Calculated properties

r2SCAN ΔSCF on r2SCAN+rVV10 geometries run on clean (111) surface of silver, surface Ag atom (bonded to 9 Ag, and to C of the adsorbate; 0.2 Å above the adsorbate-free surface's top heavy atom) beside the adsorbed product of the step AlMe3 → AlMe2* + Me*, surface coverage 0.87 nm⁻² (remark: its lab check passed, but had no case like this; the product may have lower forms) finished: Ag 3d5/2 BE (vs. EF, one-point calibration to experiment) = 368.11 eV, Ag 3d5/2 chemical shift referenced to the substrate's own Ag 3d5/2 line = -0.20 eV, Ag 3d5/2 initial-state shift vs. the substrate line = 0.04 eV, final-state component of the Ag 3d5/2 CLS (referenced to the substrate line) = -0.24 eV
r²SCAN run on indium in place of an tungsten atom in amorphous W₃₉Si₂₃N₃₈, mean across local environments, one per site (remark: not checked against measurements; a learned potential made the glass; only 2 sites gave a value; sites were chosen for an easy hop of the host's atom) finished: Em into a neighbouring V_W = 1.18 eV